Calculated properties

Si on C's site next to interstitial O in 4H-SiC (P63mc) (4H polytype, charge +1, spin 1/2, on the quasi-cubic site of C, about C1 symmetry, nucleus: C with 4 Si at 1.86 to 1.90 Å, 3.08 Å from the atom with the most spin, mean of 2 alike) was studied in DD-PBE0 on HSE06 geometries (remark: this charge is never the stable one), where its isotropic ¹³C hyperfine coupling constant equals 12.3 MHz, its dipolar part of the ¹³C hyperfine interaction, (A∥ − A_iso)/2 equals 2.85 MHz and its Voronoi atomic spin population ρ equals 0.028 electrons.
The Al–O complex (Al(C)–O(C)) in diamond (carbon) (charge -2, spin 1/2, about C1 symmetry, nucleus: C with 4 C at 1.53 to 1.55 Å, 2.31 Å from the atom with the most spin) was studied in PBEsol on HSE06 geometries, where its isotropic ¹³C hyperfine coupling constant equals 51.4 MHz, its dipolar part of the ¹³C hyperfine interaction, (A∥ − A_iso)/2 equals 4.20 MHz and its Voronoi atomic spin population ρ equals 0.042 electrons.
Within r²SCAN on HSE06 geometries, the C–Cu complex (C(O)–Cu(i)) in α-aluminum oxide (charge +1, spin 1, about C1 symmetry, nucleus: C with 1 Cu at 1.89 Å and 4 Al at 1.97 to 2.11 Å, part of the defect and with the most spin) (remark: in a test radical the isotropic part was over 25% off the all-electron value) is found to have an isotropic ¹³C hyperfine coupling constant of 56.6 MHz and a dipolar part of the ¹³C hyperfine interaction, (A∥ − A_iso)/2 of 25.4 MHz.